| Crystal | Case | Functional | Remark | Standard Gibbs energy change at 25 °C [kJ/mol] |
|---|---|---|---|---|
| aqueous conversion of [CeO(C2H5NO2)(H2O)5]²⁺ (pentagonal bipyramidal, singlet, ligand bound by 1 carboxyl O, protonated at amine N) to [CeO(C2H5NO2)(H2O)4]²⁺ (pentagonal bipyramidal, singlet, ligand bound by 2 carboxyl O, protonated at amine N) | balanced by liquid water; ligand, in any protonation state: glycinate | ωB97M-V/SMD//B3LYP-D4 with no outer waters | not checked against measurements | -7.5 |
| aqueous conversion of [Ce(H3SiO4)2(H2O)6]⁺ (square antiprismatic, doublet, ligand bound by 2 O, protonated at O ×6) to [Ce(H3SiO4)2(H2O)4]⁺ (octahedral, doublet, ligand bound by 2 O, protonated at O ×6) | balanced by liquid water; ligand, in any protonation state: silicate | PBE0-D3(BJ)/SMD//B3LYP-D4 with no outer waters | not checked against measurements | 4.8 |
| aqueous conversion of [Sc(C2H7O7P2)(H2O)6]²⁺ (square antiprismatic, singlet, ligand bound by 2 phosphoryl O, protonated at alcohol O and phosphoryl O ×3) to [Sc(C2H7O7P2)(H2O)5]²⁺ (capped trigonal prismatic, singlet, ligand bound by 2 phosphoryl O, protonated at alcohol O and phosphoryl O ×3) | balanced by liquid water; ligand, in any protonation state: 1-hydroxyethane-1,1-diphosphonate | PBE0-D3(BJ)/SMD//B3LYP-D4 with no outer waters | not checked against measurements | -10.8 |
| aqueous conversion of [La(C3H2O4)2(H2O)7]⁻ (tricapped trigonal prismatic, singlet, ligand bound by 2 carboxyl O) to [La(C3H2O4)2(H2O)4]⁻ (dodecahedral, singlet, ligand bound by 4 carboxyl O) | balanced by liquid water; ligand, in any protonation state: malonate | LC-ωPBE-D3(BJ)/SMD//B3LYP-D4 with no outer waters | not checked against measurements | -26.0 |
| the aqueous conversion of [Sn(C3H3O4)(H2O)3]⁺ (distorted seesaw, singlet, ligand bound by 1 carboxyl O, protonated at carboxyl O) to [Sn(C3H3O4)(H2O)4]⁺ (square pyramidal, singlet, ligand bound by 1 carboxyl O, protonated at carboxyl O) | balanced by liquid water; ligand, in any protonation state: malonate | LC-ωPBE-D3(BJ)/SMD//B3LYP-D4 with no outer waters | not checked against measurements | 7.1 |
| aqueous conversion of [Ti(C4H4O6)(H2O)4]⁺ (octahedral, doublet, ligand bound by 1 alcohol O and 1 carboxyl O, protonated at alcohol O and carboxyl O) to [Ti(C4H4O6)(H2O)5]⁺ (pentagonal bipyramidal, doublet, ligand bound by 1 alcohol O and 1 carboxyl O, protonated at alcohol O and carboxyl O) | balanced by liquid water; ligand, in any protonation state: L-tartrate | ωB97M-V/SMD//B3LYP-D4 with no outer waters | not checked against measurements | 22.7 |
| aqueous conversion of [Zr(C3H6NO3)(OH)3(H2O)] (distorted octahedral, singlet, ligand bound by 1 amine N and 1 carboxyl O, protonated at alcohol O) to [Zr(C3H6NO3)(OH)3(H2O)2] (octahedral, singlet, ligand bound by 1 carboxyl O, protonated at alcohol O) | balanced by liquid water; ligand, in any protonation state: L-serinate | r2SCAN-D4/SMD//B3LYP-D4 with no outer waters | not checked against measurements | 10.1 |
| aqueous conversion of [Ti(C7H5O3)(OH)(H2O)3]²⁺ (octahedral, singlet, ligand bound by 1 carboxyl O and 1 phenolic O, protonated at carboxyl O) to [TiO(C7H6O3)(H2O)4]²⁺ (octahedral, singlet, ligand bound by 1 carboxyl O, protonated at carboxyl O and phenolic O) | balanced by liquid water; ligand, in any protonation state: salicylate | ωB97M-V/SMD//B3LYP-D4 with 12 explicit outer waters and a learned potential's vibrations | not checked against measurements; unsure by about 10 kJ/mol | 21.0 |
| aqueous conversion of [Cu(NO3)(OH)(H2O)4] (octahedral, doublet, ligand bound by 1 O) to [Cu(NO3)(OH)(H2O)3] (square pyramidal, doublet, ligand bound by 1 O) | balanced by liquid water; ligand, in any protonation state: nitrate | PBE0-D3(BJ)/SMD//B3LYP-D4 with no outer waters | not checked against measurements | -11.3 |
| aqueous conversion of [Hf(C2O4)2(OH)2(H2O)]²⁻ (pentagonal bipyramidal, singlet, ligand bound by 4 carboxyl O) to [Hf(C2O4)2(OH)2(H2O)2]²⁻ (dodecahedral, singlet, ligand bound by 4 carboxyl O) | balanced by liquid water; ligand, in any protonation state: oxalate | PBE0-D3(BJ)/SMD//B3LYP-D4 with no outer waters | not checked against measurements | 31.9 |
| aqueous conversion of [La(H3SiO4)2(H2O)6]⁺ (square antiprismatic, singlet, ligand bound by 2 O, protonated at O ×6) to [La(H3SiO4)2(H2O)5]⁺ (capped octahedral, singlet, ligand bound by 2 O, protonated at O ×6) | balanced by liquid water; ligand, in any protonation state: silicate | r2SCAN-D4/SMD//B3LYP-D4 with no outer waters | not checked against measurements | 7.3 |
| the aqueous conversion of [Ti(C6H4O2)(OH)(H2O)4]⁺ (pentagonal bipyramidal, singlet, ligand bound by 2 phenolic O) to [Ti(C6H5O2)(OH)2(H2O)3]⁺ (octahedral, singlet, ligand bound by 1 phenolic O, protonated at phenolic O) | balanced by liquid water; ligand, in any protonation state: catecholate | ωB97M-V/SMD//B3LYP-D4 with no outer waters | not checked against measurements | -10.3 |
| the aqueous conversion of [Ru(C2H3O2)2(OH)(H2O)3] (octahedral, doublet, ligand bound by 2 carboxyl O) to [Ru(C2H3O2)2(OH)(H2O)] (octahedral, doublet, ligand bound by 4 carboxyl O) | balanced by liquid water; ligand, in any protonation state: acetate | LC-ωPBE-D3(BJ)/SMD//B3LYP-D4 with no outer waters | not checked against measurements | 16.5 |
| aqueous conversion of [Ca(C6H5O7)(OH)(H2O)3]²⁻ (distorted capped trigonal prismatic, singlet, ligand bound by 1 alcohol OH and 2 carboxyl O, protonated at coordinated alcohol O) to [Ca(C6H5O7)(OH)(H2O)2]²⁻ (octahedral, singlet, ligand bound by 1 alcohol OH and 2 carboxyl O, protonated at coordinated alcohol O) | balanced by liquid water; ligand, in any protonation state: citrate | LC-ωPBE-D3(BJ)/SMD//B3LYP-D4 with no outer waters | not checked against measurements | 14.6 |
| the aqueous conversion of [Bi(NH2OH)(OH)(H2O)6]²⁺ (distorted dodecahedral, singlet, ligand bound by 1 amine N, protonated at O on N) to [Bi(NH2OH)(OH)(H2O)5]²⁺ (pentagonal bipyramidal, singlet, ligand bound by 1 O on N, protonated at amine N) | balanced by liquid water; ligand, in any protonation state: hydroxylamine | r2SCAN-D4/SMD//B3LYP-D4 with no outer waters | not checked against measurements | -18.7 |
| the aqueous conversion of [Cd(H3SiO4)(OH)(H2O)4] (octahedral, singlet, ligand bound by 1 O, protonated at O ×3) to [Cd(H3SiO4)(OH)(H2O)3] (trigonal bipyramidal, singlet, ligand bound by 1 O, protonated at O ×3) | balanced by liquid water; ligand, in any protonation state: silicate | ωB97M-V/SMD//B3LYP-D4 with 12 explicit outer waters and a learned potential's vibrations | not checked against measurements; unsure by about 10 kJ/mol | 32.0 |